DFT results

When a Pd dopant on an Ir site (14-fold site) in magnesium iridium zinc boride (Mg2Ir5ZnB2) (P4/mbm) (1/20 substitution) is calculated with HSE (remark: doubtful: it includes the strain energy of another functional's geometry), the energy of substitution is -0.3 eV.
When a Hf dopant on a Nb site in niobium chromium nitride (NbCrN) (P4/nmm) (1/8 substitution) is calculated with GGA-PBEsol, the energy of substitution is -1.0 eV.
We ran HSE on Co substituting for Pt in TaPt2 (I4/mmm) (1 in 18) and found that its energy of substitution is 2.0 eV.
When a Ge dopant on an In site (site 2 of 2) in Pd12AuIn3 intermetallic (P4/mmm) (1/6 substitution) is calculated with r²SCAN, the energy of substitution is 0.6 eV.
We ran r²SCAN on an Au dopant on a Zn site (site 4 of 5) in MgZn5S3Se3 (Cm) (1/15 substitution) and found that its energy of substitution is 2.8 eV.
We ran r²SCAN+D3(BJ) on a P dopant on a Se site (next to 1 Bi and 2 Sb) in Bi3Sb3Se2Te7 (Cm) (1/6 substitution) and found that its energy of substitution is 1.3 eV.
When a Cd dopant on a Zn site (site 1 of 3) in ordered Hg0.5Zn0.5Te (P1) (1/6 substitution) is calculated with r²SCAN, the energy of substitution is 0.0 eV.
We ran PET-MAD-S 1.6 (machine-learned potential) on Sn substituting for Sb in Ti10Al3Sb3 (P-62m) (1 in 6) and found that its energy of substitution is 0.6 eV.
When Sb substituting for Te in CuGa2Te4 (P-42m) (1 in 16) is calculated with GGA-PBEsol, the energy of substitution is 0.7 eV.
We ran GGA-PBEsol on a Te dopant on a S site (next to 2 Cu and 2 Ge) in Cu2GeS3 (copper germanium sulfide) (Imm2) (1/15 substitution) and found that its energy of substitution is 0.8 eV.
When a Ba dopant on a Sr site in Sr2H3NO6 (P-62m) (1/4 substitution) is calculated with r²SCAN, the energy of substitution is 0.3 eV.
When a Ni dopant on a Zn site (site 1 of 4) in Ti3NbZn8 intermetallic (P3m1) (1/24 substitution) is calculated with r²SCAN+rVV10 (remark: doubtful: it includes the strain energy of another functional's geometry), the energy of substitution is 0.0 eV.
When a Li dopant on a Pd site in LaPd2Al3 intermetallic (P6/mmm) (1/12 substitution) is calculated with MACE-MPA-0 (machine-learned potential), the energy of substitution is 1.4 eV.
When Al substituting for Si (site 1 of 3) in Sr2Pt3GaSi4 (C222) (1 in 12) is calculated with LAK (remark: doubtful: it includes the strain energy of another functional's geometry), the energy of substitution is -0.5 eV.
When Ca substituting for La (next to 8 Ge and 4 Pt) in La2PtGe3 (Pmm2) (1 in 8) is calculated with SevenNet-0 (machine-learned potential), the energy of substitution is 0.7 eV.
When a Hg dopant on an Al site in ordered Ga0.75Al0.25P0.25As0.75 (Pc) (1/4 substitution) is calculated with TM (remark: doubtful: it includes the strain energy of another functional's geometry), the energy of substitution is 1.4 eV.
We ran r²SCAN+D3(BJ) on a C dopant on an O site (site 1 of 5) in CaGe2O5 (P-1) (1/20 substitution) and found that its energy of substitution is 7.6 eV.
We ran GGA-PBEsol on Se substituting for Te (4-fold site) in Hf3PTe3 (P21/m) (1 in 12) and found that its energy of substitution is -0.7 eV.
When a La dopant on an Y site in YRhZn4 intermetallic (F-43m) (1/4 substitution) is calculated with r²SCAN+D3(BJ)-ATM, the energy of substitution is 0.9 eV.
When a Lu dopant on a Sc site in ScHCl (R-3m) (1/8 substitution) is calculated with r²SCAN+D3(BJ), the energy of substitution is 0.0 eV.
We ran r²SCAN on In substituting for Sn in AuCu5Sn6 (R-3) (1 in 12) and found that its energy of substitution is -0.2 eV.
We ran HSE on a Bi dopant on a Sn site in stannite copper cadmium tin selenide (I-42m) (1/4 substitution) (remark: doubtful: it includes the strain energy of another functional's geometry) and found that its energy of substitution is 1.4 eV.
We ran AM05 on Sr substituting for Ba in Ba2TiSnO6 (Amm2) (1 in 6) (remark: doubtful: it includes the strain energy of another functional's geometry) and found that its energy of substitution is 0.1 eV.
When a W dopant on a Mo site in ZrMo2O8 (zirconium molybdate) (C2/m) (1/8 substitution) is calculated with rVV10 (remark: doubtful: the cells may differ in a second way, such as a distortion that only some of them made, so their differences needn't come from the stated change), the energy of substitution is -0.6 eV.
When a Te dopant on a Cu site in wurtz-stannite Cu2HgSiS4 (1/8 substitution) is calculated with HSE (remark: doubtful: it includes the strain energy of another functional's geometry), the energy of substitution is 3.3 eV.
When a Cd dopant on a Ti site in n = 2 Ruddlesden–Popper Sr3Ti2O7 (1/8 substitution) is calculated with GGA-PBEsol, the energy of substitution is 10.3 eV.
We ran OFR2 on Hg substituting for Al (site 3 of 3) in RuAl6 (Cmcm) (1 in 24) (remark: doubtful: it includes the strain energy of another functional's geometry) and found that its energy of substitution is 0.9 eV.
When a Sc dopant on a Cu site (site 1 of 2) in famatinite-type Cu3AsSe4 (1/12 substitution) is calculated with HSE (remark: doubtful: it includes the strain energy of another functional's geometry), the energy of substitution is -2.3 eV.
When a Ga dopant on a Cd site in ordered Cd0.2Zn0.8O (I-4m2) (1/5 substitution) is calculated with r²SCAN+rVV10, the energy of substitution is -1.7 eV.
When an In dopant on a Pb site (site 1 of 3) in lead tin telluride (Pb5SnTe6) (P-3m1) (1/15 substitution) is calculated with GGA-PBEsol (remark: doubtful), the energy of substitution is 0.4 eV.
When Mn substituting for Fe (site 2 of 4) in Hf3Fe8Sn (Cm) (1 in 24) is calculated with MACE-MPA-0 (machine-learned potential), the energy of substitution is 0.1 eV.
We ran optB88-vdW on a Se dopant on a Cd site in copper cadmium tin telluride (Cu2CdSnTe4) (I-42m) (1/4 substitution) (remark: doubtful: it includes the strain energy of another functional's geometry) and found that its energy of substitution is 1.9 eV.